First-principles data

| Crystal | Symmetry | Case | Functional | Remark | Result |
|---|---|---|---|---|---|
| monoclinic ZrO₂ | - | Ir_{Zr}, charge +1, spin 1, about C1 symmetry, nucleus: Zr with 7 O at 2.04 to 2.27 Å, 3.21 Å from the atom with the most spin | DD-PBE0 on HSE06 geometries | not checked against measurements; the ground state is unsure | quadrupole coupling eQVzz/h of ⁹¹Zr 26.5 MHz |
| HfZrO₄ | Pc | nearest-neighbor Ta_{Hf}–Ga_{Hf} pair, polar orthorhombic phase, Hf and Zr in alternate (001) planes, charge -1, spin 1/2, about C1 symmetry, nucleus: Zr with 7 O at 2.03 to 2.29 Å, 3.44 Å from the atom with the most spin | HSE06 | not checked against measurements | quadrupole coupling eQVzz/h of ⁹¹Zr -23.8 MHz; field-gradient asymmetry η 0.71 |
| AlN | - | nearest-neighbor V_{Al}–Zr_{Al} pair, charge +1, spin 3/2, about Cs symmetry, nucleus: Zr with 5 N at 1.96 to 2.93 Å, part of the defect, 4.45 Å from the atom with the most spin | DD-PBE0 on HSE06 geometries | the ground state is unsure | quadrupole coupling eQVzz/h of ⁹¹Zr -29.8 MHz; net spin on the atom (in its Voronoi cell) -0.006 electrons |